Within r²SCAN, Ti6Na2O13 in #12 is found to have a magnetic moment of 0.00 μB per atom.